Computed values

tetragonal Hf2IrGa2 in P4/mnc by DFT-r2SCAN => ε1 at 633 nm 8.3, ε″(633 nm) 23
orthorhombic CaPtInSn in Amm2 by DFT-r2SCAN => ε1 at 633 nm -0.74, ε″(633 nm) 18
orthorhombic BaZr2Se4 in Cmcm by r2SCAN+rVV10 => ε1 at 633 nm 6.6, ε″(633 nm) 7.5
Nb4InC2As in P-6m2 by DFT-r2SCAN => ε1 at 633 nm 6.9, ε″(633 nm) 21
monoclinic Hf4In5Ga2 in P2/m by DFT-r2SCAN => ε1 at 633 nm 5.2, ε″(633 nm) 25
Ca2Au7Ge in P-4m2 by DFT-r2SCAN => ε1 at 633 nm -8.9, ε″(633 nm) 11
rhombohedral Mg2Pd4InSn in R-3m by DFT-r2SCAN => ε1 at 633 nm -6.9, ε″(633 nm) 2.8
tetragonal WCo2Pt in I-4m2 by DFT-r2SCAN => ε1 at 633 nm 11, ε″(633 nm) 28
Y2Rh4AlGe3 in P-4m2 by DFT-r2SCAN => ε1 at 633 nm -1.1, ε″(633 nm) 14
LaCuSb in P-6m2 by DFT-r2SCAN => ε1 at 633 nm 2.2, ε″(633 nm) 15
PdAg6Zn10 in P-31m by DFT-r2SCAN => ε1 at 633 nm -17, ε″(633 nm) 16
tetragonal TaMnRuAl in P4mm by DFT-r2SCAN => ε1 at 633 nm 7.0, ε″(633 nm) 25
hexagonal Ba6Sn2Ge in P-62m by DFT-r2SCAN => ε1 at 633 nm 2.8, ε″(633 nm) 15
orthorhombic BaSrAg2 in Amm2 by DFT-r2SCAN => ε1 at 633 nm -5.4, ε″(633 nm) 9.0
hexagonal Hf4InGeC2 in P-6m2 by DFT-r2SCAN => ε1 at 633 nm -0.72, ε″(633 nm) 16
LaYIn6 in P4/mmm by DFT-r2SCAN => ε1 at 633 nm -19, ε″(633 nm) 26